Formula  Space group  Case  Theory  Result
PdIn$_2$SnBi  P3m1  constrained to the CuIn$_2$SnBi lattice  DFT (PBEsol)  lowest optical phonon at the zone centre (negative if imaginary) 60.60 cm⁻¹
CaO  P6$_3$/mmc  (0001) biaxial strain, ε = -0.75%  DFT (r2SCAN)  energy relative to the unstrained cell 1.359 meV/atom; mean in-plane stress, positive in tension -2.144 GPa
Ba$_3$La  Fm-3m  -  hybrid DFT (HSE06)  elastic constant C44 13.11 GPa; Poisson's ratio (Hill average) 0.191; longitudinal speed of sound in a polycrystal 2.433 km/s; transverse speed of sound in a polycrystal 1.503 km/s; elastic Debye temperature 128.5 K
Mg$_2$Al$_2$S$_3$Te$_2$  P-3m1  -  r2SCAN+D3(BJ)  energy of formation -1.2 eV/atom
Rb$_5$ClI$_4$  Immm  -  PET-MAD-S 1.6 (machine-learned potential)  bulk modulus 11 GPa
AgCu$_2$PTe$_4$  I-42m  -  PET-MAD-S 1.6 (machine-learned potential)  energy of formation 0.0 eV/atom
BaCoF$_6$  R-3m  -  PBEsol+SOC  density of states within about 0.2 eV of the Fermi level 0.827 states/eV per atom; largest spin moment on one atom 0.764 μB; largest orbital moment on one atom, in size 0.233 μB
SrCu2Ag3  R3m  -  PBEsol+D3(BJ)  volume 18 Å³/atom
MoTeS$_4$  P2/m  (100) biaxial strain, ε = +1%  PBEsol+SOC  net moment 0.0 μB/atom
CsMgCuSe$_2$  Cmme  -  DFT (PBEsol)  lowest optical phonon at the zone centre (negative if imaginary) -51.53 cm⁻¹; mean electronic relative permittivity 5.119; long-wavelength refractive index (mean over directions) 2.263
V$_6$Mo  R-3  (0001) in-plane biaxial strain of +3%, no out-of-plane cell relaxation  hybrid DFT (HSE06)  calculated band gap 0.0 eV
WPO$_4$  Amm2  -  DFT (PBEsol)  energy of formation -1.8 eV/atom